Simulation summary

Q: What does r²SCAN give for orthorhombic Sr₃CaRh₂Ag₂N₂ in Fmmm?
A: The mean distance from Sr to its 2 nearest neighbours is 2.689 Å.